First-principles data

DFT (r2SCAN) predicts that Al<sub>2</sub>GaZnBa in I4mm, tetragonal has an absolute value of the nuclear quadrupole coupling constant of zinc of 1.04 MHz, a highest nuclear quadrupole resonance frequency of zinc of 0.311 MHz, an EFG V<sub>zz</sub> (Ga) of -0.69 ×10²¹ V/m², an EFG asymmetry (Ga) of 0.00, an absolute value of the nuclear quadrupole coupling constant of gallium of 2.86 MHz and a highest nuclear quadrupole resonance frequency of gallium of 1.43 MHz.
DFT (r2SCAN) gives Tl2Pd3(P2O7)2 in Imma a theoretical direct band gap with SOC of 1.77 eV.
DFT (r2SCAN) gives Ga<sub>10</sub>Os<sub>3</sub>Tm<sub>2</sub> in P4/mbm, tetragonal a worst-axis ρ<sub>0λ</sub> of 75.8 ×10⁻¹⁶ Ω m².
DFT (r2SCAN) gives Fe3Al2Si in P63/mmc a density of electronic states at ε<sub>F</sub> of 0.37 per eV per atom.
DFT (r2SCAN) predicts that Ca2Pt4Al3Sn in P-4m2 has an imaginary part of the dielectric constant due to interband transitions at 0.5 eV of 96, an imaginary part of the dielectric constant due to interband transitions at 0.75 eV of 49, an imaginary part of the dielectric constant due to interband transitions at 1 eV of 35, an imaginary part of the dielectric constant due to interband transitions at 1.25 eV of 32, an imaginary part of the dielectric constant due to interband transitions at 1.5 eV of 20 and an imaginary part of the dielectric constant due to interband transitions at 2 eV of 13.
DFT (r2SCAN) predicts that BaTa2O3(PO4)2 in R-3m has a barium 5p occupation number per atom of 6.0, a centroid of the occupied Ba 5p PDOS (E<sub>VBM</sub> = 0) of -10.47 eV, a tantalum 5d occupation number per atom of 2.3, a centroid of the occupied Ta 5d PDOS (E<sub>VBM</sub> = 0) of -4.19 eV, a phosphorus 3p occupation number per atom of 1.0 and a centroid of the occupied P 3p PDOS (E<sub>VBM</sub> = 0) of -5.09 eV.
DFT (r2SCAN) predicts that Sc2Zr3Al3 in Pm has a B<sub>0</sub> of 89 GPa.
r²SCAN+rVV10 gives CsLiPaCl6 in P-31c a closest Li–Cl contact distance of 2.58 Å, a closest Pa–Cl contact distance of 2.65 Å and a closest Cs–Cl contact distance of 3.43 Å.